Simulation summary

According to HISS, chalcopyrite CuGaSe2 (I-42d) has a calculated widest gap near the Fermi level of 1.962 eV and a calculated gap between filled and empty levels of 1.962 eV. In the lab, it shows a band gap of 1.7 eV (chalcopyrite, direct).